Calculated properties

ZrSSe [P2/m] | PBE+D3(BJ) | computed E$_{g}$^dir: 0.506 eV